{"compound": "trigonal manganese chloride", "space_group": "P-3m1, no. 164", "method": "r²SCAN+U", "calculated minimum direct band gap [eV]": 4.55}
{"compound": "tetragonal LaTaO2F4", "space_group": "I4/m, no. 87", "method": "r²SCAN+rVV10", "net magnetization [μB/atom]": 0.00}
{"compound": "Tl2Cu2GeS4", "space_group": "Ibam", "method": "HSE06+D3", "volume per atom [Å³/atom]": 20.7}
{"compound": "crystal of ZnTe grown at anion share 0.3 and a temperature of 1000 °C, with phosphorus doping of 10^18.8 per cm³", "method": "VASP (PBEsol with hybrid band edges)", "log10 of the p-type carrier density in 1/cm³": 18.80, "log10 of the number of compensating elementary charges per cm³": 16.83}
{"compound": "CuAlO2, doped with 10^20.7 cm⁻³ Mg, grown at 1100 °C with anion share 0.6 and copper share 0 and 10^−0.5 bar of hydrogen, annealed at 550 °C", "method": "VASP (PBEsol)", "remark": "hydrogen from H2 or its compound with the anion, whichever gives it the lower chemical potential", "log10 of the p-type carrier density in 1/cm³": 19.29, "log10 of the number of compensating elementary charges per cm³": 15.35, "chemical-potential supersaturation [eV]": -0.458}
{"compound": "orthorhombic NbRuAs", "space_group": "Ima2, no. 46", "method": "r2SCAN", "volume per atom [Å³/atom]": 15.3}
{"compound": "rhodium (111)", "method": "Our DFT code (PBE)", "ε_d [eV]": -1.98, "min. ΔE_ex with the 2nd layer [eV]": 0.00, "η_ORR [V]": 1.32, "hydrogen evolution reaction (HER) overpotential [V]": 0.32, "electrochemical dissolution potential [V]": 0.76}
{"compound": "MgH2F4", "space_group": "Fdd2", "system": "(331) surface", "method": "r²SCAN+rVV10", "surface energy per unit area [J/m2]": 0.43}
{"compound": "CrB-type scandium monosilicide", "space_group": "Cmcm, no. 63", "method": "r2SCAN", "ΔE_f [eV atom⁻¹]": -0.87}
{"compound": "tetragonal zinc germanate", "space_group": "I-42d, no. 122", "method": "PBEsol", "net magnetization [μB/atom]": 0.00}
{"compound": "Hf6Co7Ga16", "space_group": "Fm-3m", "method": "r2SCAN", "net magnetization [μB/atom]": 0.14}
{"compound": "InSe with 20% GaSe, doped with 10^15 cm⁻³ Cd, grown at 650 °C with anion share 0.6", "method": "VASP (PBEsol with hybrid band edges)", "remark": "in holes, at the solubility limit", "log10 of the maximum achievable doping in cm⁻³": 15.77}
{"compound": "tetragonal Mg2Pt2SnSi", "space_group": "I-42d, no. 122", "method": "r2SCAN", "net magnetization [μB/atom]": 0.00}
{"compound": "GaP, doped with 10^17.6 cm⁻³ Zn, grown at 900 °C with anion share 0.3 and 10^−2 bar of hydrogen, annealed at 500 °C", "method": "HSE (33% exact exchange) defect energies in mass action", "log10 of the p-type carrier density in 1/cm³": 17.52, "chemical-potential supersaturation [eV]": -0.696}
{"compound": "tetragonal BaAuGa3", "space_group": "I4mm, no. 107", "method": "r2SCAN", "net magnetization [μB/atom]": 0.00}
{"compound": "tetragonal tantala", "space_group": "I41/amd, no. 141", "method": "r2SCAN", "net magnetization [μB/atom]": 0.00}
{"compound": "orthorhombic La2Ru2Al", "space_group": "Immm, no. 71", "system": "(013) surface", "method": "r2SCAN", "workfunction [eV]": 3.02}
{"compound": "orthorhombic lithium cyanide", "space_group": "Pnma, no. 62", "method": "HSE06", "calculated electronic band gap [eV]": 6.82}
{"compound": "orthorhombic Mn3Fe6Ga3Ge2", "space_group": "Amm2, no. 38", "method": "r2SCAN", "volumetric mass density [g/cm3]": 7.76, "E_hull (compound itself excluded from the hull) [meV atom⁻¹]": 49, "atomization energy per atom [eV atom⁻¹]": 3.96, "total DOS at the Fermi energy [per eV per atom]": 0.47}
{"compound": "trigonal Ni2In2Ga", "space_group": "P-3m1, no. 164", "method": "r2SCAN", "rigidity modulus [GPa]": 60, "elastic modulus [GPa]": 154}
{"compound": "tetragonal YNbSi", "space_group": "P4/nmm, no. 129", "method": "r2SCAN", "maximum magnetic moment on an individual atom [μB]": 0.22, "magnetization [T]": 0.13, "absolute DOS spin polarization at E_F [%]": 31, "energy gain of the FM state over the most stable alternative spin configuration [meV per magnetic atom]": 8}
{"compound": "Hf2GeS6", "space_group": "P-3m1", "method": "r²SCAN+rVV10", "volume per atom [Å³/atom]": 21.4}
{"compound": "Ba3P2", "space_group": "Pnma", "method": "r²SCAN+rVV10", "net magnetization [μB/atom]": 0.00}
{"compound": "GeO2 doped to 10^15 cm⁻³ with aluminum, grown at 950 °C in 10^0 bar of hydrogen with the anion chemical potential a fraction 1 of the way from the anion-poor to the anion-rich limit, and subsequently annealed at 950 °C", "method": "HSE (33% exact exchange) with charged-cell correction", "remark": "hydrogen from H2 or its compound with the anion, whichever gives it the lower chemical potential", "acceptor energy level [eV]": 0.692}
{"compound": "tetragonal Sc2Pt2In", "space_group": "P4/mbm, no. 127", "method": "r2SCAN", "net magnetization [μB/atom]": 0.00}
{"compound": "monoclinic ZrNbSe4", "space_group": "P2/m, no. 10", "method": "optB86b-vdW", "ΔE_f [eV atom⁻¹]": -1.08}
{"compound": "orthorhombic Y2Ni2Sn", "space_group": "Immm, no. 71", "method": "r2SCAN", "ΔE_f [eV atom⁻¹]": -0.58}
{"compound": "hexagonal BaPdP", "space_group": "P63/mmc, no. 194", "method": "r2SCAN", "volumetric mass density [g/cm3]": 6.23, "E_hull (compound itself excluded from the hull) [meV atom⁻¹]": 32, "atomization energy per atom [eV atom⁻¹]": 4.25, "total DOS at the Fermi energy [per eV per atom]": 0.50}
{"compound": "Ca2BiI", "space_group": "C2/m", "system": "interstitial H", "method": "the study of a defect (r²SCAN+rVV10, against HSE06's band edges)", "formation energy of interstitial H⁺ with the Fermi level at the valence band maximum [eV]": 0.78, "E_form (mid-gap Fermi level, growth conditions favoring the defect) [eV]": 1.21}
{"compound": "Sm3Co2In4", "space_group": "P-6", "method": "r2SCAN", "volume per atom [Å³/atom]": 22.7}
{"compound": "CsCl-type ThBi", "method": "PBE", "volume per atom [Å³/atom]": 30.7}
{"compound": "SiC: 4H-SiC with 1 N added, and 1 C and 1 Si removed, in charge state −1, structure 611c99", "method": "Our DFT code (PBEsol)", "energy difference ΔE with respect to the starting configuration [eV]": -0.30}